Calculated properties

According to r²SCAN+rVV10, P on S's site in BaThS3 (space group Pnma) has a room-temperature width of the emission band of 0.40 eV and a defect's Huang-Rhys factor of 21.2.